First-principles data

Crystal, Symmetry, Case, Theory, Remark, Result
Al2PAs, P3m1, (0001)-plane biaxial strain: -0.75%, PBEsol, -, "softest optical mode frequency at q = 0 (negative if unstable) 47.41 cm^-1; orientationally averaged electronic relative permittivity ε_r,∞ 8.871; zero-frequency electronic refractive index (directional average) 2.978; birefringence Δn (n_e − n_o) 0.012"
TiHfGe2, Amm2, (001)-plane biaxial strain: +3%, SCAN, doubtful, mean magnitude of the group velocity on the Fermi surface 3.776 10⁵ m/s
rock salt tantalum carbide, Fm-3m, at p = 10 GPa, PBE, without LO-TO splitting, maximum zone-center phonon frequency (no LO-TO splitting) 571 cm^-1
PtCo3Te4, P2/m, -, MACE-MPA-0 (machine-learned potential), -, Hill-averaged shear modulus G_H 33.05 GPa; aggregate Young's modulus Y (VRH) 88.98 GPa; VRH Poisson's ratio 0.346; longitudinal wave velocity of the polycrystalline aggregate 3.827 km s⁻¹; transverse elastic wave velocity in the polycrystal 1.856 km s⁻¹; Debye temperature from elastic wave velocities 232.4 K
cubic titanium carbide, -, -, LDA, -, mean density of states in a window of roughly ±0.2 eV centred on E_F 0.155 states/eV per atom; mean magnitude of the group velocity on the Fermi surface 5.526 10⁵ m/s
Co4TmBaO7, Cc, -, PBE+U, -, formation energy -2.14 eV/atom
Mn2STe, P3m1, using the Cd2STe cell parameters, r²SCAN, -, maximum atom-resolved spin moment 4.561 Bohr magnetons
PtCo, Pm-3m, -, MEAM (force field), -, E − E(CuPt-type) 275.2 meV atom⁻¹